Calculated properties

hydroxylated α-Al2O3(0001) termination with 15.3 μ-OH/nm², O atom (in C3H7AlO; bonded to C and Al) of the adsorbed product of the step O-H* + O-AlMe(OiPr)* → (O)2Al(OiPr)* + CH4 (earlier: AlMe2(OiPr) monomer binds at O-H and loses Me as CH4), adsorption density 0.73 nm⁻² by r²SCAN on r²SCAN+rVV10 geometries (remark: the product may have lower forms) → Bader charge on O in the ground state -1.41 e, Bader charge of O with the core hole (hole charge included) -0.77 e, Bader electron gain ΔN of the adsorbate in response to core ionization (overestimates the transferred charge) 0.12